Simulation summary

1. stannite CdCu2GeTe4, Re replacing Cd, 1 in 4: GGA-PBEsol substitution energy 3.3 eV
2. Bi2Ge3O9 [P6_3/m], W replacing Bi, 1 in 4: HSE substitution energy 2.2 eV
3. HgSbAs [P3m1], Ga substituting for Sb, 1 in 9: GGA-PBEsol substitution energy -0.2 eV
4. Ag3NbS4 [P-43m], Cd replacing Ag, 1 in 12: GGA-PBEsol substitution energy 0.6 eV
5. TiCo4Au [F-43m], Pt substituting for Au, 1 in 4: r²SCAN (remark: doubtful) substitution energy -0.9 eV
6. LaNiSb [P6_3/mmc], Si replacing Sb, 1 in 8: HSE substitution energy 0.9 eV
7. stannite Cu2GeS4Zn [I-42m], Sn replacing Zn, 1 in 4: r²SCAN+rVV10+SOC (remark: doubtful: it includes the strain energy of another functional's geometry) substitution energy 2.3 eV
8. In2Pd9Y [P4/mmm], Ni replacing Pd (site 4 of 4), 1 in 18: GGA-PBEsol substitution energy 0.8 eV
9. Ag2Au3In3 [C2/m], Sn replacing In (next to 4 Ag and 6 Au), 1 in 9: HSE (remark: doubtful: it includes the strain energy of another functional's geometry) substitution energy 0.3 eV
10. Al2Ga4N5P [R3], O replacing N (site 3 of 3), 1 in 10: r²SCAN substitution energy -0.7 eV
11. C5Y4 [Pbam], Ge replacing C (site 3 of 3), 1 in 20: r²SCAN+SOC (remark: doubtful: it includes the strain energy of another functional's geometry) substitution energy 2.0 eV
12. AlNiS7Y3 [P6_3], As replacing S (site 3 of 3), 1 in 14: PET-OMat-S (machine-learned potential) substitution energy 1.7 eV
13. Al3Pd2Sc3Si [P31m], Ag replacing Pd, 1 in 12: HSE (remark: doubtful: it includes the strain energy of another functional's geometry) substitution energy 2.0 eV
14. Al2GaHf3PdRh2 [Cm], Mn replacing Rh, 1 in 6: TM (remark: doubtful: it includes the strain energy of another functional's geometry) substitution energy 1.6 eV
15. Cu3SbSe4 [Pmn2_1], Te replacing Se (site 1 of 3), 1 in 16: LDA (remark: doubtful: it includes the strain energy of another functional's geometry) substitution energy 0.4 eV
16. HgO [P3_221], Ge replacing O, 1 in 12: LDA substitution energy 3.0 eV
17. zinc-blende InAs [F-43m], W substituting for In, 1 in 16: HSE (remark: doubtful: it includes the strain energy of another functional's geometry) substitution energy 3.7 eV
18. ScRu2Ga2 [P4/mbm], Sn substituting for Ga, 1 in 12: optB88-vdW (remark: doubtful: it includes the strain energy of another functional's geometry) substitution energy 1.4 eV
19. zinc-blende InP [F-43m], Be substituting for In, 1 in 16: vdW-DF3-opt1 (remark: doubtful) substitution energy 0.4 eV
20. C4Hf8N [R-3m], Bi replacing Hf (3-fold site), 1 in 16: HSE substitution energy 4.5 eV
21. CCrN5Nb5 [Pm], Sb replacing Nb (site 5 of 5), 1 in 10: MACE-MPA-0 (machine-learned potential) (remark: not the ground state) substitution energy 4.8 eV
22. AlLa3MgS7 [P6_3], Se replacing S (site 3 of 3), 1 in 14: r²SCAN+rVV10 substitution energy 0.5 eV
23. Pt3Al [P4/mbm], Zr substituting for Al, 1 in 8: vdW-DF-C09 (remark: doubtful: it includes the strain energy of another functional's geometry) substitution energy -1.5 eV
24. KTl2Br3 [C2/m], Te substituting for Br (site 2 of 2), 1 in 15: AM05 (remark: doubtful: it includes the strain energy of another functional's geometry) substitution energy 2.8 eV